DFT results

formula; case; method; remark; result
amorphous Al2O3 film surface with an areal OH density of 7.2/nm²; reaction O-H* + Ta(NMe2)5 → O-Ta(NMe2)4* + HNMe2 (Ta(NMe2)5 = pentakis(dimethylamido)tantalum), supercell area 1.11 nm², p_gas = 10 Pa; transition-state theory on optB88-vdW//r2SCAN+rVV10; "not checked against measurements; one patch of a glass that a learned potential made; other bonds change too; the slab has a lower form"; "Arrhenius activation energy of desorption of the gaseous product (250 °C) 0.85 eV; log10 of the rate constant of desorption of the gaseous product in s⁻¹ (250 °C) 10.1"
the reaction Ir(EtCp)(cod)* → Ir(cyclo[C(CHCH3)CHCHCHCH])(cod)* + H* on Ir(111) precovered with 1.2 (EtCp) per nm²; 1.61 nm² cell, cod: 1,5-cyclooctadiene; optB88-vdW//rev-vdW-DF2; "the same calculation in rev-vdW-DF2 missed its lab check on clean surfaces' barriers; the barrier may be too high, as the path starts above the reactants' lowest state; it binds differently on the clean surface"; energy of the transition state less that on the clean surface, both relative to the gas 0.29 eV
3C-SiC (F-43m) containing 1.8×10²¹ cm⁻³ of substitutional As_Si (3.7% of the Si sublattice); neutral dopants arranged periodically, cell fixed to the undoped r2SCAN cell; DFT-r2SCAN; the same calculation in HSE06 missed its lab check; change from spin-orbit coupling in the optical effective mass (undoped host with as many electrons in rigid bands) 0.0 %
the gas-phase ion-pair formation e⁻ + Ir(CO)3(NO) → Ir(CO)3⁻ + NO⁺ + e⁻; -; ωB97M-V//ωB97X-D3(BJ); "not checked against measurements; far from the other functionals"; thermochemical threshold energy at 0 K 8.64 eV